crystal	space group	functional	result	lab value
CrC₂O₄	C2/m	r²SCAN+U	volume 12.7 Å³ per atom	-
cesium hexafluorostannate(IV)	Fm3̄m	DFT-r2SCAN	magnetization M 0.00 μ_B/atom	-
tantalum heminitride	Pnnm	DFT-PBE	shear modulus 135.7 GPa; elastic modulus 350 GPa	Ta2N (P63/mmc): Young's modulus 350 GPa (as-sputtered, less dense than annealed film, on sapphire, nanoindentation)
KHgF3	R3c	DFT-r2SCAN	mass per unit volume 5.66 g/cm³; ΔE vs. competing phases 14 meV atom⁻¹; atomization energy per atom 2.95 eV atom⁻¹	-
Ba₃NbN₃	P6₃/m	DFT-r2SCAN	mass per unit volume 5.27 g/cm³; ΔE vs. competing phases 146 meV atom⁻¹; atomization energy per atom 4.78 eV atom⁻¹	-
boron orthophosphate	Pc	DFT-r2SCAN	magnetization M 0.00 μ_B/atom	-
Nb₅Rh₃N	P6₃/mcm	DFT-r2SCAN	enthalpy of formation -0.61 eV atom⁻¹	-
Fe₃Br₆Cl₂	P1	DFT-r2SCAN	magnetization M 0.55 μ_B/atom	-
LaPt₄Cd	F4̄3m	DFT-r2SCAN	magnetization M 0.00 μ_B/atom	-
ZnInON	P3m1	DFT-r2SCAN	magnetization M 0.00 μ_B/atom	-
caesium silver iron chloride double perovskite	-	DFT-HSE06	volume 27.9 Å³ per atom	-
Rb₅In₄I₉	P4	DFT-r2SCAN	mass per unit volume 3.49 g/cm³; ΔE vs. competing phases 49 meV atom⁻¹; atomization energy per atom 2.52 eV atom⁻¹	-